First-principles data

With r2SCAN, we obtain for LuMgNO (space group P4/mmm) ((110)-plane biaxial strain: +2%) (remark: doubtful) a relative permittivity ε_r (electronic contribution, averaged over directions) of 5.808 and a long-wavelength index of refraction (isotropic average) of 2.410.